compound & symmetry & system & theory & bulk value of the shortest Ar bond length [Å] & q_Löwdin(Ar), bulk [e] \\
\hline
Nb & Im-3m & Ar on Nb's site at the 1/2⟨111⟩ edge dislocation, Burgers vector 1/2⟨111⟩, line along ⟨112⟩, glide plane (110), one defect per 8.0 Å of line & PBEsol & 2.62 & 0.49 \\